Formula	Space group	Case	Method	Remark	Computed band gap [eV]
Au₄Ga₄TeSe₇	Pm	-	revPBE0	-	2.46
eta-AuSn₄	Ccce	under uniaxial strain of +3% in the [010] direction, other dimensions fixed	mBEEF	-	0.00
Ti3Mo4	I4/mmm	-0.8% biaxial strain in the (001) plane	HSEsol	-	0.00
C₁₈H₁₀Te₄	P1̄	P = 4.5 GPa	vdW-DF3-opt2	-	0.00
Fe₂V₂O₇	C2/c	-	HSE12s	doubtful	1.42
PbTaNbV2O11	R3m	+2% biaxial strain in the (0001) plane	TASK	-	3.29
C₆Cl₄O₂	P2₁/c	P = 3 GPa	HSE06+D3(BJ)	-	2.13
MgMo₅S₈	F4̄3m	-	hybrid DFT (HSE06)	-	0.86
Si₃As₄	P4̄3m	-	DFT (PBEsol)	-	0.22
Nb₃W₂Mo₃	Immm	-2% (001) biaxial strain	DFT (PBEsol)	-	0.00
La₄AgS₇	C2/m	+2.4% (010) biaxial strain	hybrid DFT (HSE06)	doubtful: a missing or small moment may come from starting with too little spin, or none	0.00
WReS₄	P6̄m2	-	rev-vdW-DF2	-	0.00
TiSn2TaO6	Fm-3m	-	DFT (PBEsol)	-	0.00
Cu₂InBi₂	P2₁/m	with the lattice vectors of Au₂InBi₂	DFT (r2SCAN)	-	0.00
Sc₄PtNi₂Sn	R3̄m	-	vdW-DF2	-	0.00
Na₃Ba₃P₂Bi	P6̄2m	P = 3 GPa	hybrid DFT (HSE06)	-	1.33
C4H6N4O3S2	P-1	-0.5% biaxial strain in the (100) plane	HSE06+D3(BJ)	-	4.42
LaCoZn3	Pm-3m	at 15 GPa	SCAN	-	0.00
Hf2InP	P63/mmc	+1.5% biaxial strain in the (0001) plane	SCAN	-	0.00
C2H6Cl2SO	P21	at 2 GPa	rVV10	-	2.28
TaIr₃Al₂	P4/mmm	P = 5 GPa	mBEEF	-	0.00
Fe₂Co	P3̄m1	+2.4% (0001) biaxial strain	hybrid DFT (HSE06)	-	0.00
InAl₄PAs₄	R3m	-	HLE17	-	1.43
MnHfF6	R-3	-	DFT (PBEsol)	-	2.80
AuAg₂SnBi	P3m1	with the lattice vectors of AuIn₂SnBi	HSE12s	-	0.00
LiAgSnN2	P-4m2	-	hybrid DFT (HSE06)	-	0.25
Nb₃V₃Fe₂	Fmmm	Fmmm configuration, 50% heteroatomic pairs	DFT (r2SCAN)	-	0.00
TiFe₃Al₂	P4/mmm	(001) plane strained biaxially by -3.6%, remaining dimensions unchanged	MS2	-	0.00
Mg₄ZnSeTe₄	Cm	-	hybrid DFT (HSE06)	-	2.87
Ta4N5	I4/m	-3% biaxial strain in the (100) plane, other dimensions held	MS1	-	0.00
AlAg₃	Pm3̄m	-	TM	-	0.00
V₂MoGe₂	P4/mbm	+1% (110) biaxial strain	HSEsol	-	0.00